## Li₃Bi (P6₃/mmc, hexagonal), -2.4% uniaxial strain along [0001]
PBE results
calculated band gap: 0.4 eV
experiment: unstrained Li3Bi (Fm-3m): band gap = 0.7 eV (thermal gap)